With DFT-PBEsol, we obtain for Fe₆TaSi₆ in P6/mmm (remark: not the ground state) a D(E) averaged from about 0.4 eV below to about 0.4 eV above EF of 0.887 states/eV per atom, a DOS spin polarization near EF of -45.70 % and a largest local magnetic moment (spin contribution) of 1.215 μB. Calculations on AlGa₅N₆ in P3m1 with DFT-r2SCAN yield a lowest zone-center optical phonon frequency (negative if imaginary) of 80.87 cm⁻¹, a one-third of the trace of the high-frequency dielectric tensor of 5.187 and a long-wavelength index of refraction (isotropic average) of 2.277. Calculations on TaPb₂ScO₆ in Amm2 (+3.6% biaxial (010) strain at constant perpendicular cell length) with DFT-HSE06 yield a calculated electronic band gap of 4.0 eV. Calculations on wurtzite InSb in P6₃mc with PET-MAD-S 1.6 (machine-learned potential) yield a formation energy per atom of -0.2 eV/atom. In experiments on InSb (F-43m), the formation enthalpy is -30.5 kJ/mol (298.15 K). With PET-OMat-S (machine-learned potential), we obtain for Na3Au in Fm-3m a lowest zone-center optical phonon frequency (negative if imaginary) of 60.36 cm⁻¹. With DFT-PBE, we obtain for ordered Sn₀.₂₅Si₀.₂₅Ge₀.₅O₂ in P2/m (shear strain of +3.38% between the [001] and [010] directions) (remark: without LO-TO splitting) an ω_max(Γ) of 815 cm⁻¹. Calculations on ordered Sn₀.₅Ge₀.₅S₀.₂₅Se₀.₇₅ in Pm (+2.4% biaxial (001) strain at constant perpendicular cell length) with rev-vdW-DF2 yield an electron band mass of 0.28 m₀. Calculations on WSnO₅ in Cm with DFT-r2SCAN yield an a of 12.54 Å, a unit-cell edge length b of 7.161 Å, a unit-cell parameter c of 7.137 Å, a crystal density of 7.103 g/cm^3, an average nearest-neighbour interatomic distance of 1.908 Å and a conventional unit cell angle β of 123.2 deg. With rev-vdW-DF2, we obtain for HfMoSeTe3 in P3m1 a volume of 26 A^3/atom. With RPBE+SOC, we obtain for ordered Hf₀.₅Zr₀.₅N in P4/mmm a D(E) averaged from about 0.2 eV below to about 0.2 eV above EF of 0.302 states/eV per atom and a mean Fermi velocity ⟨vF⟩ of 10.21 10⁵ m/s. Calculations on ordered NaTa₀.₅Nb₀.₅O₃ in R3 with DFT-PBE yield a static dielectric constant κ of 64. With DFT (LDA), we obtain for ordered ScIn₀.₅Ga₀.₅O₃ in R3 an electron band mass of 0.43 m₀.